[PET-MAD-S 1.6 (machine-learned potential)] WGe2 in I4/mmm, (001) surface, 8.2 Å film: γ_surf = 1.34 J/m²
[DFT (PBE)] Nb2AsP in Imm2, (010) surface, 3.4 Å film (remark: doubtful: it includes the strain energy of another functional's geometry): γ_surf = 1.78 J/m²
[DFT (r2SCAN)] MgAl2 in Cmcm, (100) surface, 6.2 Å film (remark: doubtful: it includes the strain energy of another functional's geometry): γ_surf = 1.00 J/m²
[DFT (PBE)] (001)-oriented orthorhombic Ta2NbGe6 surface in C222, 13.6 Å film: γ_surf = 1.76 J/m²
[MACE-MPA-0 (machine-learned potential)] (11-20)-oriented rhombohedral AgTaO3 surface in R-3c, 5.5 Å film: γ_surf = 0.44 J/m²
[DFT (PBEsol)] (010)-oriented M'-type YTaO4 surface, 16.6 Å film (remark: doubtful: it includes the strain energy of another functional's geometry): γ_surf = 0.75 J/m²
[PBE+D3] (010)-oriented monoclinic GeSi2N4 surface in P21/m, 4.4 Å film (remark: doubtful: it includes the strain energy of another functional's geometry): γ_surf = 2.72 J/m²
[DFT (PBE)] (001)-oriented orthorhombic NiAl2 surface in Immm, 8.0 Å film: γ_surf = 1.57 J/m²
[DFT (PBEsol)] (11-20)-oriented trigonal YAl2Ge2 surface in P-3m1, 8.5 Å film: γ_surf = 1.10 J/m²
[DFT (PBE)] NiO in Fm-3m, (110) surface, 4.5 Å film (remark: not the ground state; doubtful): γ_surf = 0.84 J/m²
[PBE+D3] (100)-oriented orthorhombic Cd2HgSSe2 surface in Imm2, 4.3 Å film (remark: doubtful: it includes the strain energy of another functional's geometry): γ_surf = 0.38 J/m²
[DFT (PBEsol)] (110)-oriented cubic LiI surface in Fm-3m, 4.3 Å film: γ_surf = 0.17 J/m²
[DFT (PBE)] (11-20)-oriented rhombohedral Zn2STe surface in R3m, 8.2 Å film: γ_surf = 0.18 J/m²
[DFT-LDA] C49 TiSi2 in Cmcm, (100) surface, 7.0 Å film (remark: doubtful: it includes the strain energy of another functional's geometry): γ_surf = 2.38 J/m²
[DFT (PBE)] (001)-oriented cubic NaO3Br surface in P213, 6.7 Å film (remark: doubtful: it includes the strain energy of another functional's geometry): γ_surf = 0.23 J/m²
[revPBE+U] Na2ZnSnO4 in C2/m, (010) surface, 7.9 Å film (remark: doubtful: it includes the strain energy of another functional's geometry): γ_surf = 1.06 J/m²